When a Se$_{\mathrm{C}}$ center in hexagonal WC in P$\bar{6}$m2, #187 (1-in-18 doping, with -3% equibiaxial strain parallel to (0001)) is calculated with PBE, the a is 2.836 angstrom, the c lattice constant is 2.931 angstrom, the average bond length at the dopant site (6 nearest neighbors) is 2.329 angstrom and the per-atom volume change ΔV/V$_0$ is 1.729 %.
When C49 TiSi$_2$ is calculated with r2SCAN (remark: doubtful: it includes the strain energy of another functional's geometry), the formation energy is -0.54 eV per atom. As measured, TiSi2 (Fddd) has a formation enthalpy of -42.9 kcal/mol (298 K).
We ran PBE0@PBE on a sheet of In2SeS in R3m (3 layers) (remark: doubtful) and found that its ionization potential is 6.67 eV.
When ordered Ta$_{0.25}$Nb$_{0.75}$ in Fm$\bar{3}$m, #225 is calculated with PBE, the electronic DOS in a window of about ±0.4 eV centered on the Fermi energy is 1.334 states/eV per atom.
We ran MACE-MPA-0+D3(BJ) (machine-learned potential) on MnCdSe$_2$ in R3m, #160 (remark: without LO-TO splitting) and found that its highest Γ-point phonon frequency is 203 cm-1.
We ran r2SCAN on Ta$_3$C$_2$N in R32, #155 and found that its formation energy is -0.66 eV per atom.
When cubic GaAs is calculated with LDA, the a is 5.611 angstrom, the mean distance to the closest neighbouring atom is 2.430 angstrom and the mean nearest-neighbour (NN) distance of arsenic for a coordination number of 4 is 2.430 angstrom. As measured, GaAs (F-43m) has a = 5.653 Å (zincblende, table headed low temperature).
When HfGeSi2O8 in I-4m2 is calculated with r2SCAN, the formation energy is -2.68 eV per atom.
We ran PBE+D3(BJ) on an isolated sheet of 1T'-MoTe$_2$ (number of layers: 2) and found that its cleaving energy is 0.61 J/m^2.
We ran r2SCAN on a (111)-oriented surface of Cu3Au-type InLa$_3$ (8.8-Å-thick slab) and found that its γ$_{surf}$ is 0.80 J/m^2.
When Pt$_3$Se$_4$S$_2$ in R3, #146 is calculated with optB88-vdW (remark: doubtful: it relaxed to a cell whose proportions differ from the given one's by over 8%), the formation energy is -0.42 eV per atom.
When NaLaOSe in R3m is calculated with MACE-MPA-0 (machine-learned potential), the formation energy is -2.19 eV per atom.
When an isolated sheet of Mo$_3$Se$_5$Te in Cm, #8 (number of layers: 2) is calculated with PET-OMAD-S+D3(BJ) (machine-learned potential), the cleaving energy is 0.91 J/m^2.
When a C$_{\mathrm{N}}$ center (next to 1 Al and 3 In) in Al$_2$InN$_3$ in P6$_3$mc, #186 (site fraction 1/18) is calculated with PBE (remark: doubtful), the net spin magnetization integrated over the cell is 0.120 Bohr magnetons and the largest local magnetic moment (spin contribution) is 0.045 Bohr magnetons.
We ran PBE on the (001) surface of diamond cubic Si in Fd-3m (9.5 Å film, hydrogen-capped) and found that its conduction band minimum below the vacuum level is 3.67 eV.
We ran PBEsol on a (11$\bar{2}$0)-oriented surface of InScO$_3$ in R3c, #161 (5.4-Å-thick slab) and found that its γ$_{surf}$ is 1.38 J/m^2.
We ran PET-OMat-S (machine-learned potential) on a (10$\bar{1}$0)-oriented surface of Hf$_3$As$_2$S$_3$ in P$\bar{6}$2m, #189 (6.2-Å-thick slab) and found that its γ$_{surf}$ is 1.44 J/m^2.
We ran PET-MAD-S 1.6 (machine-learned potential) on the (311) surface of Mg in Fm-3m (6.8 Å film) and found that its γ$_{surf}$ is 0.83 J/m^2. Experimentally, Mg (P63/mmc) has a mean surface energy of 0.79 J/m².
We ran PBEsol on Au$_4$O$_3$S$_3$ in C2, #5 and found that its theoretical E$_g$ is 0.18 eV.
We ran PBE+D2 on VAsBr in P3m1, #156 (remark: doubtful: it includes the strain energy of another functional's geometry) and found that its formation energy is -0.37 eV per atom.
When ordered Sn$_{0.5}$Si$_{0.5}$O$_2$ in P$\bar{4}$2$_1$m, #113 is calculated with HSE06@PBE, the theoretical smallest valence-to-conduction band gap at the same k-point is 3.966 eV.
We ran PBEsol+D3(BJ) on an isolated sheet of antimonselite (Sb$_2$Se$_3$) (number of layers: 2) and found that its theoretical E$_g$ is 0.70 eV. When bulk Sb2Se3 (Pnma) is measured, the band gap is 1.16 eV (indirect, optical absorption threshold).
We ran PBEsol on a (100)-oriented surface of BiIn in P4/nmm, #129 (7.3-Å-thick slab) (remark: doubtful) and found that its electronic DOS in a window of about ±0.2 eV centered on the Fermi energy is 0.517 states/eV per atom.
We ran PBE0 on HgZn$_5$S$_4$Se$_2$ in Cm, #8 and found that its theoretical E$_g$ is 3.06 eV.
When ordered NaLiTe$_{0.5}$Se$_{0.5}$ in R3m, #160 is calculated with PBEsol+D3(BJ), the theoretical smallest valence-to-conduction band gap at the same k-point is 2.071 eV.
When a (110)-oriented surface of cubic BAs (10.1-Å-thick slab) is calculated with PBE+D3(BJ) (remark: doubtful: it includes the strain energy of another functional's geometry), the γ$_{surf}$ is 1.91 J/m^2.
We ran WC on the (100) surface of PdSeS in Pca21 (11.6 Å film) (remark: doubtful: it includes the strain energy of another functional's geometry) and found that its γ$_{surf}$ is 0.67 J/m^2.
When a (100)-oriented surface of PdNi$_3$ in Pmmn, #59 (4.2-Å-thick slab) is calculated with MEAM (force field), the γ$_{surf}$ is 1.48 J/m^2.
When ordered GeS$_{0.5}$Se$_{0.25}$Te$_{0.25}$ in Pm, #6 is calculated with HSE06@PBE, the theoretical E$_g$ is 0.51 eV.
When a Br$_{\mathrm{S}}$ center in ZrHf$_2$S$_2$Se$_4$ in Cm, #8 (site fraction 1/6) is calculated with r2SCAN+D3(BJ), the a is 6.445 angstrom, the b is 11.16 angstrom, the c lattice constant is 6.201 angstrom, the average bond length at the dopant site (3 nearest neighbors) is 2.818 angstrom and the per-atom volume change ΔV/V$_0$ is 0.537 %.
We ran PBE+D3 on Cd substituting for Ga (site 4 of 4) in Ga2SeS in P3m1 (1 in 16) (remark: doubtful) and found that its net spin magnetization integrated over the cell is 0.000 Bohr magnetons and its largest local magnetic moment (spin contribution) is 0.000 Bohr magnetons.
We ran revPBE on a (110) film of ZrSi2 (about 7 Å thick, with Ta for the outermost Zr) and found that its WF is 3.74 eV.